Calculated properties

Task: estimate the HISS result for the ordered In<sub>0.5</sub>Al<sub>0.5</sub>S(010) surface (Ima2, #46) (film thickness 18.0 Å).
Answer: theoretical band gap E<sub>g</sub> 2.0 eV